DFT results

Task: estimate the BLYP result for Ag3 Cu4 (space group I4/mmm, No. 139).
Answer: calculated band gap 0.00 eV

Task: estimate the HSE06 result for Nb15 Ti1 (space group Pm$\bar{3}$m, No. 221) (under biaxial strain of +2.4% in the (110) plane, other dimensions fixed).
Answer: calculated band gap 0.00 eV

Q: What does r²SCAN give for Au2 Hg1 Se3 Si1 Te1 (space group Cm, No. 8) (remark: doubtful: so small a gap may close between the k-points)?
A: The calculated band gap is 0.03 eV.

Task: estimate the TM result for La2 Sb1 Se1 (space group P4/mmm, No. 123).
Answer: calculated band gap 0.00 eV